Q: What does ωB97M-V/SMD//B3LYP-D4 give for the aqueous cleavage of the P-O bond of PO(OH)2-OPO(OH)2 (a cluster model of phosphosilicate glass) by HF with H3O⁺ (3 further explicit waters, etchant at 1 mol/L, its parts already together, associative path) (remark: this method missed its lab check)?
A: The relative electronic energy of the product complex (separated reactants set to zero) is -110.0 kJ mol⁻¹.